First-principles data

Formula & Space group & Case & Functional & Remark & Result & measured \\
\hline
Pt$_6$Rh$_2$Ru (010) & C2/m, monoclinic & 3.9 Å slab & HSE & - & theoretical band gap 0.00 eV & - \\
O$_8$SiTi$_2$Zr & Cmmm, orthorhombic & neutral oxygen vacancy (next to 1 Si and 2 Ti), 48-atom supercell & r²SCAN & - & mean outward shift of the defect site's first shell of neighbours 0.354 Å; largest shift of a host atom 0.396 Å & - \\
RuTaV$_2$ & F-43m, cubic & - & r²SCAN & - & lattice constant a 6.128 Å & - \\
InPd$_3$ & Pm-3m, cubic & lutetium-on-indium substitution, 1 of 8 replaced & GGA-PBEsol & - & density of states within about 0.4 eV of the Fermi level 0.731 states/eV per atom & - \\
Pd2Si & P4/nmm & (100) surface, 5.6 Å film & DFT-LDA & doubtful: it includes the strain energy of another functional's geometry & surface energy 1.80 J/m2 & - \\
double perovskite Ba$_2$LiO$_6$Os & - & - & DFT-LDA & - & density of states within about 0.4 eV of the Fermi level 0.484 states/eV per atom & - \\
Ta4WRu3 & I4/mmm & Zr substituting for Ta, 1 in 16 & r²SCAN & - & density of states within about 0.4 eV of the Fermi level 0.765 states/eV per atom & - \\
Mn$_2$Ni$_5$Si & Pbam, orthorhombic & neutral nickel antisite on the manganese site, 32-atom supercell & TM & - & density of states within about 0.4 eV of the Fermi level 0.641 states/eV per atom; spin polarisation near the Fermi level 2.05 %; net spin moment of the cell 33 μB; largest spin moment on one atom 3.394 μB & - \\
Na3Sr3Sb2Bi & P-62m & (10-10) surface, 7.1 Å film & HSE & - & surface energy 0.64 J/m2 & - \\
AgAu$_2$Mg$_4$Rh (11-20) & R-3m, rhombohedral & 4.5 Å slab & optPBE-vdW & doubtful: it includes the strain energy of another functional's geometry & surface energy 0.99 J/m2 & - \\
chalcopyrite CuGaS2 & I-42d & Au substituting for Ga, 1 in 8 & mBEEF & doubtful: it includes the strain energy of another functional's geometry & substitution energy 2.61 eV & - \\
NaLa2RuO6 & P21/c & Rh substituting for Ru, 1 in 4 & GGA-PBEsol & not the ground state; doubtful & substitution energy 1.32 eV & - \\
Ga4AlP3Sb2 & Cm & neutral P-on-Ga antisite (site 2 of 4), 30-atom cell, from the pure elements & r2SCAN+D3(BJ)+SOC & - & formation energy 2.25 eV & - \\
AlNb$_2$Ta (110) & P4/mmm, tetragonal & 9.5 Å slab & GGA-PBEsol & - & density of states within about 0.2 eV of the Fermi level 0.963 states/eV per atom & - \\
In$_2$Mg$_5$Sn$_2$ & - & film, in (001) orientation,, thickness t ≈ 12 Å (ordered-cell indices) & DFT-LDA & - & work function 3.93 eV & - \\
AsGaIn$_2$P$_2$ & Cm, monoclinic & neutral gallium vacancy, pure-element reservoirs, 36-atom supercell & AM05 & doubtful: it includes the strain energy of another functional's geometry & formation energy 3.94 eV & - \\
BeLi$_2$SiTe$_4$ & I-4, tetragonal & - & HSE & - & theoretical widest gap near the Fermi level 2.203 eV; theoretical gap between filled and empty levels 2.203 eV & - \\
NiAs-type scandium monotelluride & - & - & GGA-PBEsol & - & density of states within about 0.4 eV of the Fermi level 0.786 states/eV per atom & - \\
L12 Pd$_3$Ti & - & - & r²SCAN & doubtful: the average over energy may be far from the value at the Fermi level itself, and can even change the other way & density of states within about 0.4 eV of the Fermi level 0.771 states/eV per atom & - \\
CaPdY$_2$ & P4/mmm, tetragonal & - & GGA-PBEsol & - & volume 28.3 Å³/atom & - \\
CoB & Pnma & (110) surface, 3.9 Å film & GGA-PBEsol & - & mean distance to the nearest neighbour 1.906 Å; distance between the film's outermost nuclei 2.677 Å; shortest distance between two atoms 1.759 Å & - \\
silver monochloride (100) & P4$_2$/mnm, tetragonal & 7.1 Å slab & DFT-LDA & - & electron affinity 4.87 eV & AgCl (Fm-3m): electron affinity = 3 eV \\
Pt$_2$RuSc$_3$ (10-10) & P-3m1, trigonal & 7.9 Å slab & HSE & - & density of states within about 0.2 eV of the Fermi level 0.457 states/eV per atom & - \\
BaCa$_6$ (10-10) & R-3, rhombohedral & 14.2 Å slab & r²SCAN & doubtful: it includes the strain energy of another functional's geometry & surface energy 0.48 J/m2 & - \\
S$_7$SeTaW$_3$ & Cm, monoclinic & - & HSE06+D3(BJ) & - & density of states within about 0.4 eV of the Fermi level 0.192 states/eV per atom & - \\
BeCd$_2$SeTe$_2$ (010) & Imm2, orthorhombic & 8.5 Å slab & PET-MAD-S 1.6+D3(BJ) (machine-learned potential) & - & surface energy 0.44 J/m2 & - \\
Zr2N2Se & P63/mmc & - & MS-PBEl & - & theoretical widest gap near the Fermi level 0.598 eV; theoretical gap between filled and empty levels 0.598 eV & - \\
Sr4SbTe3 & Pm-3m & neutral Sr vacancy (next to 6 Te), 32-atom cell & r²SCAN & - & mean outward shift of the defect site's first shell of neighbours 0.059 Å; largest shift of a host atom 0.059 Å & - \\
HfZrCS & P-3m1 & neutral C interstitial, 32-atom cell & HISS & - & density of states within about 0.4 eV of the Fermi level 0.192 states/eV per atom & - \\
L21 Au$_2$GdIn & - & - & BEEF-vdW & - & density of states within about 0.4 eV of the Fermi level 0.691 states/eV per atom; spin polarisation near the Fermi level -46.57 %; largest spin moment on one atom 6.766 μB & - \\
Rh$_5$Ru$_4$ & I4/mmm, tetragonal & - & r²SCAN & - & lattice constant a 8.048 Å; lattice constant c 3.788 Å & - \\
CoCuSn2 & P-6m2 & - & r²SCAN & - & volume 17.6 Å³/atom & - \\